Simulation summary

According to DFT (r2SCAN), Cu5Ag4 in I4/mmm has a mean Bader charge (Cu) of 0.02 e and a mean Bader charge (Ag) of -0.03 e.
According to DFT (r2SCAN), Sc2Ti2N3 in C2/m has a mean Bader charge (Sc) of 1.66 e, a mean Bader charge (Ti) of 1.23 e and a mean Bader charge (N) of -1.92 e.
According to DFT (r2SCAN), MgRu2Ge2 in P4/mbm has a mean Bader charge (Mg) of 1.61 e, a mean Bader charge (Ru) of -0.75 e and a mean Bader charge (Ge) of -0.06 e.
According to DFT (r2SCAN), MnIr3 in C2/m has a mean Bader charge (Mn) of 0.93 e and a mean Bader charge (Ir) of -0.31 e.
At the DFT (r2SCAN) level, Pd4GeAs in Pnma shows a mean Bader charge (Pd) of -0.13 e, a mean Bader charge (Ge) of 0.46 e and a mean Bader charge (As) of 0.07 e.
At the DFT (r2SCAN) level, IrPt3B2 in C2/m shows a mean Bader charge (Ir) of -0.28 e, a mean Bader charge (Pt) of -0.22 e and a mean Bader charge (B) of 0.47 e.
At the DFT (r2SCAN) level, KF4 in P4/mbm shows a mean Bader charge (K) of 0.93 e and a mean Bader charge (F) of -0.23 e.
According to DFT (r2SCAN), ScAuAs2 in P4/nmm has a mean Bader charge (Sc) of 1.64 e, a mean Bader charge (Au) of -0.26 e and a mean Bader charge (As) of -0.69 e.
According to DFT (r2SCAN), Zr6CrBi2 in P-62m has a mean Bader charge (Zr) of 0.87 e, a mean Bader charge (Cr) of -1.81 e and a mean Bader charge (Bi) of -1.71 e.
At the DFT (r2SCAN) level, ScHf5N3 in C2/m shows a mean Bader charge (Sc) of 1.49 e, a mean Bader charge (Hf) of 0.92 e and a mean Bader charge (N) of -2.04 e.
According to DFT (r2SCAN), Mg3Rh2Cu in Cmmm has a mean Bader charge (Mg) of 1.57 e, a mean Bader charge (Rh) of -1.87 e and a mean Bader charge (Cu) of -0.97 e.
At the r²SCAN+rVV10 level, anti-K2NiF4-type Ba4Bi2O shows a mean Bader charge (Ba) of 1.30 e, a mean Bader charge (Bi) of -1.86 e and a mean Bader charge (O) of -1.48 e.
According to r²SCAN+rVV10, C7H6N6O2 in P-1 has a mean Bader charge (C) of 0.33 e, a mean Bader charge (H) of 0.25 e, a mean Bader charge (O) of -0.50 e and a mean Bader charge (N) of -0.47 e.
At the r²SCAN+U level, ZnFeTi(PO4)3 in R3c shows a mean Bader charge (Zn) of 1.48 e, a mean Bader charge (Fe) of 2.07 e, a mean Bader charge (Ti) of 2.48 e, a mean Bader charge (P) of 3.90 e and a mean Bader charge (O) of -1.48 e.
According to r²SCAN+rVV10, Sr2Ge2Bi in Cmmm has a mean Bader charge (Sr) of 1.36 e, a mean Bader charge (Ge) of -0.87 e and a mean Bader charge (Bi) of -0.97 e.
At the r²SCAN+rVV10 level, C15H13FO2 in P-1 shows a mean Bader charge (C) of 0.11 e, a mean Bader charge (H) of 0.11 e, a mean Bader charge (O) of -1.19 e and a mean Bader charge (F) of -0.68 e.
According to DFT (r2SCAN), CaMnIrSi2 in I-4m2 has a mean Bader charge (Ca) of 1.38 e, a mean Bader charge (Mn) of 0.49 e, a mean Bader charge (Ir) of -1.77 e and a mean Bader charge (Si) of -0.05 e.
According to DFT (r2SCAN), La8CoRhAu2 in P2/m has a mean Bader charge (La) of 1.01 e, a mean Bader charge (Co) of -1.84 e, a mean Bader charge (Rh) of -2.09 e and a mean Bader charge (Au) of -2.09 e.
At the DFT (r2SCAN) level, Ba2CmO4 in Pbam shows a mean Bader charge (Ba) of 1.53 e, a mean Bader charge (Cm) of 2.22 e and a mean Bader charge (O) of -1.32 e.
According to DFT (r2SCAN), Sc5IrAg4 in P4/mmm has a mean Bader charge (Sc) of 1.57 e, a mean Bader charge (Ir) of -1.99 e and a mean Bader charge (Ag) of -1.46 e.
According to DFT (r2SCAN), Ba2Pt4InSn3 in P-4m2 has a mean Bader charge (Ba) of 1.32 e, a mean Bader charge (Pt) of -1.19 e, a mean Bader charge (In) of 0.55 e and a mean Bader charge (Sn) of 0.52 e.
At the DFT (r2SCAN) level, Sr2PdGa7 in P-4m2 shows a mean Bader charge (Sr) of 1.37 e, a mean Bader charge (Pd) of -0.82 e and a mean Bader charge (Ga) of -0.28 e.
According to DFT (r2SCAN), Mn3CoAs2 in P-4m2 has a mean Bader charge (Mn) of 0.77 e, a mean Bader charge (Co) of -0.01 e and a mean Bader charge (As) of -1.16 e.
At the DFT (r2SCAN) level, FeCo2NiN in P4/mmm shows a mean Bader charge (Fe) of 0.76 e, a mean Bader charge (Co) of 0.44 e, a mean Bader charge (Ni) of -0.20 e and a mean Bader charge (N) of -1.44 e.